First-principles data

Q: What does HSE06 hybrid DFT give for the (010) face of Bi<sub>3</sub>TeSe<sub>3</sub> in P2<sub>1</sub>/m, no. 11 (slab thickness = 4.0 Å)?
A: The theoretical electronic band gap is 0.00 eV.

Task: estimate the r2SCAN meta-GGA result for Y<sub>4</sub>InSnC<sub>2</sub> in P-6m2, no. 187.
Answer: theoretical electronic band gap 0.00 eV

Q: What does MS0 give for a sheet of WMo2Se3Te3 in Cm (1 layer)?
A: The theoretical electronic band gap is 1.42 eV.

Q: What does DFT-LDA give for the (100) face of MgAg<sub>2</sub>Cu in I4/mmm, no. 139 (slab thickness = 10.0 Å)?
A: The theoretical electronic band gap is 0.00 eV.

Task: estimate the HSE06 hybrid DFT result for the (001) face of CdGeO<sub>3</sub> in C2/c, no. 15 (slab thickness = 5.3 Å).
Answer: theoretical electronic band gap 2.95 eV

Task: estimate the HSE06 hybrid DFT result for a 2D sheet of TiNiSnS<sub>3</sub> in P2<sub>1</sub>/m, no. 11 (3 monolayers).
Answer: theoretical electronic band gap 0.00 eV

Q: What does r2SCAN+SOC give for the (100) face of MgIrZn<sub>2</sub> in I4/mmm, no. 139 (slab thickness = 3.8 Å)?
A: The theoretical electronic band gap is 0.00 eV.

Q: What does DD-RSH-CAM give for Cs3TaPo4 in I-43m?
A: The theoretical electronic band gap is 2.40 eV.